Computed values

[r2SCAN meta-GGA] NpCr2Si2C (P4/mmm): nearest neighbours (Cr–C) = 1.97 Å, nearest neighbours (Si–Si) = 2.39 Å, nearest neighbours (Np–C) = 2.72 Å
[r2SCAN+U] Ba2LaCu2CoO7 (Pmmm): nearest neighbours (Co–O) = 1.80 Å, nearest neighbours (Cu–O) = 1.96 Å, nearest neighbours (La–O) = 2.51 Å, nearest neighbours (Ba–O) = 2.79 Å
[r2SCAN meta-GGA] Ra2CaSeO6 (Fm-3m): nearest neighbours (Se–O) = 1.83 Å, nearest neighbours (Ca–O) = 2.33 Å, nearest neighbours (Ra–O) = 2.96 Å
[r2SCAN meta-GGA] Hf4Ni2Ga5 (P2/m): nearest neighbours (Ni–Ni) = 2.46 Å, nearest neighbours (Ni–Ga) = 2.52 Å, nearest neighbours (Hf–Ni) = 2.60 Å, nearest neighbours (Ga–Ga) = 2.64 Å
[r2SCAN meta-GGA] Ba2TcH6 (Fm-3m): nearest neighbours (Tc–H) = 1.79 Å, nearest neighbours (Ba–H) = 2.88 Å
[r2SCAN meta-GGA] Y8As3PS4 (R-3m): nearest neighbours (Y–P) = 2.79 Å, nearest neighbours (Y–S) = 2.83 Å, nearest neighbours (Y–As) = 2.84 Å
[r2SCAN meta-GGA] Na5Eu4Si4O16F (I-4): nearest neighbours (Si–O) = 1.62 Å, nearest neighbours (Eu–O) = 2.32 Å, nearest neighbours (Na–O) = 2.37 Å, nearest neighbours (Eu–F) = 2.56 Å
[r2SCAN+rVV10] CsAg3Cl4 (Cmmm): nearest neighbours (Ag–Cl) = 2.62 Å, nearest neighbours (Cs–Cl) = 3.42 Å
[r2SCAN meta-GGA] Li2MnZrS4 (P2/m): nearest neighbours (Zr–S) = 2.55 Å, nearest neighbours (Mn–S) = 2.57 Å, nearest neighbours (Li–S) = 2.59 Å
[r2SCAN+U+rVV10] LiFeI4 (P-42c): nearest neighbours (Fe–I) = 2.57 Å, nearest neighbours (Li–I) = 2.74 Å
[r2SCAN+rVV10] SrYAuSe3 (C2/m): nearest neighbours (Au–Se) = 2.58 Å, nearest neighbours (Y–Se) = 2.85 Å, nearest neighbours (Sr–Se) = 3.06 Å
[r2SCAN meta-GGA] FeGa4Al (I4/mcm): nearest neighbours (Fe–Al) = 2.40 Å, nearest neighbours (Fe–Ga) = 2.59 Å
[r2SCAN meta-GGA] HfZrNb2Si2 (I4mm): nearest neighbours (Nb–Nb) = 2.70 Å, nearest neighbours (Nb–Si) = 2.74 Å, nearest neighbours (Zr–Si) = 2.76 Å, nearest neighbours (Hf–Si) = 2.77 Å
[r2SCAN meta-GGA] Rh5CuAl4 (P4/mmm): nearest neighbours (Rh–Al) = 2.51 Å, nearest neighbours (Rh–Cu) = 2.59 Å
[r2SCAN meta-GGA] Pr3Sn (Pm-3m): nearest neighbours (Pr–Pr) = 3.53 Å, nearest neighbours (Pr–Sn) = 3.53 Å
[r2SCAN meta-GGA] BaRh2Cu (R3m): nearest neighbours (Rh–Rh) = 2.52 Å, nearest neighbours (Rh–Cu) = 2.56 Å, nearest neighbours (Ba–Rh) = 3.02 Å
[r2SCAN+rVV10] KIrSi (P4/nmm): nearest neighbours (Ir–Si) = 2.38 Å, nearest neighbours (K–Si) = 3.31 Å
[r2SCAN meta-GGA] ZrNbW14 (Cmmm): nearest neighbours (W–W) = 2.71 Å, nearest neighbours (Nb–W) = 2.77 Å, nearest neighbours (Zr–W) = 2.77 Å
[r2SCAN meta-GGA] NiIr3Zn4 (I4/mmm): nearest neighbours (Ir–Zn) = 2.56 Å, nearest neighbours (Ni–Zn) = 2.56 Å
[r2SCAN meta-GGA] CuMnS2 (Pmma): nearest neighbours (Cu–S) = 2.18 Å, nearest neighbours (Mn–S) = 2.39 Å
[r2SCAN meta-GGA] Ba2GeSi (Amm2): nearest neighbours (Si–Si) = 2.45 Å, nearest neighbours (Ge–Si) = 2.60 Å, nearest neighbours (Ba–Si) = 3.41 Å, nearest neighbours (Ba–Ge) = 3.45 Å
[r2SCAN meta-GGA] Ca2Al (C2/m): nearest neighbours (Al–Al) = 2.66 Å, nearest neighbours (Ca–Al) = 3.19 Å
[r2SCAN meta-GGA] LaPdPtAl (R3m): nearest neighbours (Pt–Al) = 2.57 Å, nearest neighbours (Pd–Al) = 2.62 Å, nearest neighbours (La–Pt) = 3.15 Å
[r2SCAN+U] CrTcF6 (C2/m): nearest neighbours (Cr–F) = 1.92 Å, nearest neighbours (Tc–F) = 1.99 Å
[r2SCAN meta-GGA] Y4InAl3 (P4/mmm): nearest neighbours (Y–Al) = 3.12 Å, nearest neighbours (Y–In) = 3.24 Å
[r2SCAN meta-GGA] In6Ga8Sn (R-3): nearest neighbours (Ga–Ga) = 2.59 Å, nearest neighbours (In–Ga) = 2.83 Å, nearest neighbours (In–Sn) = 3.04 Å
[r2SCAN meta-GGA] Sr2Pb2HoCu3O8 (P4/mmm): nearest neighbours (Cu–O) = 1.84 Å, nearest neighbours (Pb–O) = 2.16 Å, nearest neighbours (Ho–O) = 2.38 Å, nearest neighbours (Sr–O) = 2.58 Å
[r2SCAN meta-GGA] SmCuO2 (R-3m): nearest neighbours (Cu–O) = 1.80 Å, nearest neighbours (Sm–O) = 2.35 Å
[r2SCAN meta-GGA] Ti5Fe4Zn (P4/mmm): nearest neighbours (Ti–Fe) = 2.54 Å, nearest neighbours (Ti–Zn) = 2.72 Å
[r2SCAN+rVV10] C19H18O3 (P-1): nearest neighbours (C–H) = 1.08 Å, nearest neighbours (C–O) = 1.22 Å, nearest neighbours (C–C) = 1.29 Å
[r2SCAN+rVV10] C3H11ClNOP (P-1): nearest neighbours (H–N) = 1.04 Å, nearest neighbours (C–H) = 1.09 Å, nearest neighbours (P–O) = 1.50 Å, nearest neighbours (H–Cl) = 2.08 Å
[r2SCAN+rVV10] C23H15BrO (P2_1): nearest neighbours (C–H) = 1.08 Å, nearest neighbours (C–O) = 1.35 Å, nearest neighbours (C–C) = 1.36 Å, nearest neighbours (C–Br) = 1.91 Å